DFT results

## the gas-phase reaction AlH2(NiPr2) → AlH + HNiPr2
transition-state theory on ωB97M-V//PBE0-D3(BJ) results
remark: not checked against measurements; the program warned about an electronic state
lg(k∞/s⁻¹) at T = 200 °C: -17.7
lg(k∞/s⁻¹) at T = 300 °C: -12.3
lg(k∞/s⁻¹) at T = 400 °C: -8.5

## gas-phase reaction AlMe2(nBu) → AlHMe2 + C4H8, C4H8: 1-butene
transition-state theory on r2SCAN-D4//PBE0-D3(BJ) results
remark: not checked against measurements; the saddle lies below the separated products
lg(k∞/s⁻¹) at T = 200 °C: 1.5
lg(k∞/s⁻¹) at T = 300 °C: 3.6
lg(k∞/s⁻¹) at T = 400 °C: 5.1

## gas-phase reaction BiH2(NiPr2) → BiH3 + iPrN=CMe2
transition-state theory on r2SCAN-D4//PBE0-D3(BJ) results
remark: not checked against measurements
lg(k∞/s⁻¹) at T = 200 °C: -10.3
lg(k∞/s⁻¹) at T = 300 °C: -6.1
lg(k∞/s⁻¹) at T = 400 °C: -3.2

## the gas-phase reaction SbH2(NEt2) → SbH2(NHEt) + C2H4
transition-state theory on ωB97M-V//PBE0-D3(BJ) results
remark: not checked against measurements
lg(k∞/s⁻¹) at T = 200 °C: -16.0
lg(k∞/s⁻¹) at T = 300 °C: -10.8
lg(k∞/s⁻¹) at T = 400 °C: -7.2

## the gas-phase reaction AlH2(iBu) → AlH + isobutane
transition-state theory on r2SCAN-D4//PBE0-D3(BJ) results
remark: not checked against measurements
lg(k∞/s⁻¹) at T = 200 °C: -16.9
lg(k∞/s⁻¹) at T = 300 °C: -11.5
lg(k∞/s⁻¹) at T = 400 °C: -7.8

## gas-phase reaction BMe2(nBu) → BHMe2 + C4H8, C4H8: 1-butene
transition-state theory on ωB97M(2)//PBE0-D3(BJ) results
remark: not checked against measurements
lg(k∞/s⁻¹) at T = 200 °C: -2.9
lg(k∞/s⁻¹) at T = 300 °C: -0.2
lg(k∞/s⁻¹) at T = 400 °C: 1.8

## gas-phase reaction BCl2(OiPr) → BCl2(OH) + propene
transition-state theory on ωB97M(2)//PBE0-D3(BJ) results
remark: not checked against measurements
lg(k∞/s⁻¹) at T = 200 °C: -12.1
lg(k∞/s⁻¹) at T = 300 °C: -7.6
lg(k∞/s⁻¹) at T = 400 °C: -4.4

## gas-phase reaction In(NHtBu)3 → In(NH2)(NHtBu)2 + Me2C=CH2
transition-state theory on ωB97M(2)//PBE0-D3(BJ) results
remark: not checked against measurements
lg(k∞/s⁻¹) at T = 200 °C: -16.4
lg(k∞/s⁻¹) at T = 300 °C: -11.3
lg(k∞/s⁻¹) at T = 400 °C: -7.7

## gas-phase reaction Ga(NHtBu)3 → Ga(NH2)(NHtBu)2 + Me2C=CH2
transition-state theory on ωB97M-V//PBE0-D3(BJ) results
remark: not checked against measurements
lg(k∞/s⁻¹) at T = 200 °C: -17.0
lg(k∞/s⁻¹) at T = 300 °C: -11.8
lg(k∞/s⁻¹) at T = 400 °C: -8.1

## gas-phase reaction TiCl3(NHEt) → TiHCl3 + HN=CHMe
transition-state theory on ωB97M-V//PBE0-D3(BJ) results
remark: not checked against measurements; the saddle lies below the separated products
lg(k∞/s⁻¹) at T = 200 °C: -7.5
lg(k∞/s⁻¹) at T = 300 °C: -3.9
lg(k∞/s⁻¹) at T = 400 °C: -1.4

## gas-phase reaction P(OtBu)3 → P(OH)(OtBu)2 + Me2C=CH2
transition-state theory on r2SCAN-D4//PBE0-D3(BJ) results
remark: not checked against measurements
lg(k∞/s⁻¹) at T = 200 °C: -6.6
lg(k∞/s⁻¹) at T = 300 °C: -2.9
lg(k∞/s⁻¹) at T = 400 °C: -0.4

## gas-phase reaction AlMe2(OEt) → AlMe2(OH) + C2H4
transition-state theory on ωB97M(2)//PBE0-D3(BJ) results
remark: not checked against measurements
lg(k∞/s⁻¹) at T = 200 °C: -16.6
lg(k∞/s⁻¹) at T = 300 °C: -11.3
lg(k∞/s⁻¹) at T = 400 °C: -7.6

## the gas-phase reaction Pb(NMe2)2 → PbH(NMe2) + MeN=CH2
transition-state theory on ωB97M(2)//PBE0-D3(BJ) results
remark: not checked against measurements
lg(k∞/s⁻¹) at T = 200 °C: -1.4
lg(k∞/s⁻¹) at T = 300 °C: 1.2
lg(k∞/s⁻¹) at T = 400 °C: 3.1

## the gas-phase reaction Si(NHtBu)(NMe2)3 → Si(NH2)(NMe2)3 + Me2C=CH2
transition-state theory on ωB97M-V//PBE0-D3(BJ) results
remark: not checked against measurements
lg(k∞/s⁻¹) at T = 200 °C: -19.3
lg(k∞/s⁻¹) at T = 300 °C: -13.6
lg(k∞/s⁻¹) at T = 400 °C: -9.6

## the gas-phase reaction B(iPr)Cl2 → BHCl2 + propene
transition-state theory on ωB97M-V//PBE0-D3(BJ) results
remark: not checked against measurements
lg(k∞/s⁻¹) at T = 200 °C: -6.5
lg(k∞/s⁻¹) at T = 300 °C: -3.1
lg(k∞/s⁻¹) at T = 400 °C: -0.8

## gas-phase reaction GaCl2(StBu) → GaCl2(SH) + Me2C=CH2
transition-state theory on ωB97M(2)//PBE0-D3(BJ) results
remark: not checked against measurements
lg(k∞/s⁻¹) at T = 200 °C: -8.6
lg(k∞/s⁻¹) at T = 300 °C: -4.6
lg(k∞/s⁻¹) at T = 400 °C: -1.7